Computed values

The vacancy–F complex (Va_Si–F_i) in diamond cubic Si (charge -1, spin 1, about C3v symmetry, nucleus: F with 1 Si at 1.63 Å, part of the defect, 2.82 Å from the atom with the most spin) was studied in PBEsol on HSE06 geometries, where its Voronoi spin population of the atom equals 0.046 electrons.